Calculations on Cu on C's site in 4H-SiC (P63mc) (4H polytype, quasi-cubic (k) C site, charge +3, Cu relaxed off the site, no free-carrier scattering, 1e20 defects/cm³) with HSE06 (partly with r²SCAN force constants) + T-matrix and Boltzmann transport (remark: the same calculation in r2SCAN missed its lab check on dopants that give free carriers; the defect's scattering is probably a little low; from a small supercell, whose images affect the defect strongly) yield a mean phonon-defect scattering rate from the force-constant change alone (2 THz) of 0.60 ns⁻¹, a mean phonon-defect scattering rate from the force-constant change alone (3 THz) of 4.4 ns⁻¹, a mean phonon-defect scattering rate from the force-constant change alone (4 THz) of 55 ns⁻¹, a mean phonon-defect scattering rate from the force-constant change alone (6 THz) of 120 ns⁻¹, a mean phonon-defect scattering rate from the force-constant change alone (8 THz) of 140 ns⁻¹ and a mean phonon-defect scattering rate from the force-constant change alone (12 THz) of 180 ns⁻¹.

Calculations on Mo on Al's site in wurtzite AlN (P63mc) (charge +3, no free-carrier scattering, 1e20 defects/cm³) with r²SCAN + T-matrix and Boltzmann transport (remark: this method missed its lab check on dopants that give free carriers; the defect's scattering is probably a little low) yield a mean phonon-defect scattering rate from the force-constant change alone (2 THz) of 0.40 ns⁻¹, a mean phonon-defect scattering rate from the force-constant change alone (3 THz) of 2.0 ns⁻¹, a mean phonon-defect scattering rate from the force-constant change alone (4 THz) of 6.2 ns⁻¹, a mean phonon-defect scattering rate from the force-constant change alone (6 THz) of 30 ns⁻¹, a mean phonon-defect scattering rate from the force-constant change alone (8 THz) of 110 ns⁻¹ and a mean phonon-defect scattering rate from the force-constant change alone (12 THz) of 160 ns⁻¹.

With HSE06 (partly with r²SCAN force constants) + T-matrix and Boltzmann transport, we obtain for a Zn atom occupying a Ga lattice site in α-Ga₂O₃ (No. 167) (q = -1, n_def = 1 × 10²⁰ cm⁻³, no scattering by free carriers) (remark: the same calculation in r2SCAN missed its lab check on dopants that give free carriers; the defect's scattering is probably a little low) a mean phonon-defect scattering rate from the force-constant change alone (1.5 THz) of 0.15 ns⁻¹, a mean phonon-defect scattering rate from the force-constant change alone (2 THz) of 0.53 ns⁻¹, a mean phonon-defect scattering rate from the force-constant change alone (3 THz) of 5.8 ns⁻¹, a mean phonon-defect scattering rate from the force-constant change alone (4 THz) of 27 ns⁻¹, a mean phonon-defect scattering rate from the force-constant change alone (6 THz) of 31 ns⁻¹ and a mean phonon-defect scattering rate from the force-constant change alone (8 THz) of 60 ns⁻¹.

Calculations on Hf on C's site in C (Fd-3m) (neutral, 1e20 defects/cm³) with HSE06 (partly with r²SCAN force constants) + T-matrix and Boltzmann transport (remark: the same calculation in r2SCAN missed its lab check; from a small supercell, whose images affect the defect strongly) yield a mean phonon-defect scattering rate from the force-constant change alone (4 THz) of 0.42 ns⁻¹, a mean phonon-defect scattering rate from the force-constant change alone (6 THz) of 2.2 ns⁻¹, a mean phonon-defect scattering rate from the force-constant change alone (8 THz) of 7.7 ns⁻¹, a mean phonon-defect scattering rate from the force-constant change alone (12 THz) of 120 ns⁻¹, a mean phonon-defect scattering rate from the force-constant change alone (16 THz) of 200 ns⁻¹ and a mean phonon-defect scattering rate from the force-constant change alone (24 THz) of 140 ns⁻¹.

Calculations on Pt on Si's site in β-Si3N4 (P63/m) (charge -4, Pt relaxed off the site, no free-carrier scattering, 1e20 defects/cm³) with HSE06 (partly with r²SCAN force constants) + T-matrix and Boltzmann transport (remark: the same calculation in r2SCAN missed its lab check on dopants that give free carriers; the defect's scattering is probably a little low; this method makes the pure crystal's conductivity far too high) yield a mean phonon-defect scattering rate from the force-constant change alone (2 THz) of 1.3 ns⁻¹, a mean phonon-defect scattering rate from the force-constant change alone (3 THz) of 12 ns⁻¹, a mean phonon-defect scattering rate from the force-constant change alone (4 THz) of 32 ns⁻¹, a mean phonon-defect scattering rate from the force-constant change alone (6 THz) of 230 ns⁻¹, a mean phonon-defect scattering rate from the force-constant change alone (8 THz) of 250 ns⁻¹ and a mean phonon-defect scattering rate from the force-constant change alone (12 THz) of 250 ns⁻¹.

With r²SCAN + T-matrix and Boltzmann transport, we obtain for a substitutional Er dopant in Si-I (defect charge +1, Er in a relaxed off-site position, scattering by free carriers excluded, 1e20 defects per cm³) (remark: this method missed its lab check on dopants that give free carriers; rough, as its electronic state depends on the k-points; sensitive to a small gap between the defect's levels) a mean phonon-defect scattering rate from the force-constant change alone (1 THz) of 0.37 ns⁻¹, a mean phonon-defect scattering rate from the force-constant change alone (1.5 THz) of 2.0 ns⁻¹, a mean phonon-defect scattering rate from the force-constant change alone (2 THz) of 8.7 ns⁻¹, a mean phonon-defect scattering rate from the force-constant change alone (3 THz) of 80 ns⁻¹, a mean phonon-defect scattering rate from the force-constant change alone (4 THz) of 190 ns⁻¹ and a mean phonon-defect scattering rate from the force-constant change alone (6 THz) of 140 ns⁻¹.

Calculations on a Fe atom occupying a Ge lattice site in zincblende GeSi (No. 216) (modeled as ordered, uncharged defects at 1E20/cm³) with r²SCAN + T-matrix and Boltzmann transport (remark: this method missed its lab check; the real, disordered material conducts heat much less well) yield a mean phonon-defect scattering rate from the force-constant change alone (0.5 THz) of 0.011 ns⁻¹, a mean phonon-defect scattering rate from the force-constant change alone (1 THz) of 0.17 ns⁻¹, a mean phonon-defect scattering rate from the force-constant change alone (1.5 THz) of 0.84 ns⁻¹, a mean phonon-defect scattering rate from the force-constant change alone (2 THz) of 2.8 ns⁻¹, a mean phonon-defect scattering rate from the force-constant change alone (3 THz) of 17 ns⁻¹ and a mean phonon-defect scattering rate from the force-constant change alone (4 THz) of 30 ns⁻¹.

Calculations on a Ru atom occupying an In lattice site in ZB InP (q = +1, n_def = 1 × 10²⁰ cm⁻³, no scattering by free carriers) with PBEsol (partly with r²SCAN force constants) + T-matrix and Boltzmann transport (remark: the same calculation in r2SCAN missed its lab check on dopants that give free carriers; the defect's scattering is probably a little low; from a small supercell, whose images affect the defect strongly) yield a mean phonon-defect scattering rate from the force-constant change alone (0.5 THz) of 0.017 ns⁻¹, a mean phonon-defect scattering rate from the force-constant change alone (1 THz) of 0.70 ns⁻¹, a mean phonon-defect scattering rate from the force-constant change alone (1.5 THz) of 15 ns⁻¹, a mean phonon-defect scattering rate from the force-constant change alone (2 THz) of 51 ns⁻¹ and a mean phonon-defect scattering rate from the force-constant change alone (3 THz) of 7.4 ns⁻¹.